r²SCAN run on Co3MnLi4O8 (space group No. 166) (remark: doubtful: the run may have ended in a false, metastable or unconverged electronic or spin state) finished: computed band gap = 0.00 eV
PET-OMAD-S (machine-learned potential) run on CuAsSe2 (space group No. 160) finished: energy of formation = 0.04 eV per atom [experiment: CuAsSe2 (phase not stated): formation enthalpy = -73.8 kJ/mol, or -0.191 eV/atom (298 K, EMF)]
HSE06@PBE run on ordered GaSb0.5As0.5 (space group No. 115), -1.5% equibiaxial strain in (100) (remark: doubtful: the step to a band edge, which was taken from another method's bands, may not hold here) finished: computed smallest direct gap = 0.900 eV [experiment: unstrained GaSb0.5As0.5 (alloy, F-43m): band gap = 0.81 eV]
MACE-MPA-0 (machine-learned potential) run on silicon dioxide (space group No. 33), under uniaxial strain of +1.6% in the [001] direction finished: energy relative to the unstrained cell = 0.781 meV/atom, uniaxial stress, positive in tension = 1.000 GPa
r2SCAN+D3(BJ)-ATM run on hexagonal mercury(II) oxide, ε = +1.5% along [1-100], all other strain components zero finished: lowest optical phonon at the zone centre (negative if imaginary) = 38.37 cm⁻¹, mean electronic relative permittivity = 5.393, long-wavelength refractive index (mean over directions) = 2.322 [experiment: unstrained HgO (montroydite, orthorhombic, Pnma): refractive index = 2.5 (at 589 nm, single value)]
MACE-MPA-0 (machine-learned potential) run on Pd6TiGe3Si3 (space group No. 156) (remark: not the ground state) finished: lowest optical phonon at the zone centre (negative if imaginary) = -106.2 cm⁻¹
optB86b-vdW run on SnV3S8, 2D slab finished: work function = 5.79 eV
PBEsol run on ZnSrSeTe (space group No. 160), with the lattice vectors of CdZnSeTe finished: mean distance to the nearest neighbour = 2.718 Å, mean distance from the Sr site to its 6 nearest neighbours = 3.001 Å